Computed values

compound, space group, system, method, remark, average electron effective mass [mₑ], experiment
SnO2, P3221, -, LDA+U, -, 0.22, SnO2 (P42/mnm): electron mass = 0.3 m_e (density-of-states)
TiGeSiO₆, P2, -2.4% axial strain in the [001] direction, r2SCAN, -, 3.43, -
ordered Hf₀.₅Zr₀.₅O₂, Pmmn, -0.8% axial strain in the [100] direction, PBEsol, -, 0.90, -
CdInGaSe₄, I4̄, -, PBEsol, -, 0.11, -
PbSnI6, -, "sheet, +1.2% biaxial strain in its plane", PBEsol, doubtful, 1.41, -
Ba₂AlTaO₆, P4/mmm, (100) in-plane biaxial strain of +2%, LDA, doubtful, 0.40, -
Li₂SnWO₆, R3, -, mBJ, -, 0.86, -
ZrO2, Pca21, -0.8% uniaxial strain along [001], PBE, doubtful, 2.16, -
ordered MoSe₀.₂₅Te₁.₇₅, Pm, (001) in-plane biaxial strain of -0.8%, rev-vdW-DF2, doubtful, 0.49, -
LaYAl₂Se₆, R32, -, vdW-DF-cx, -, 0.73, -
ordered In₀.₅Al₀.₅Sb, P4̄m2, "under biaxial strain of +2% in the (110) plane, other dimensions fixed", revPBE, doubtful: the gap is so narrow that the bands may be inverted, 0.03, -
PbCaSn₂O₆, P4/mmm, -, TASK, -, 0.27, -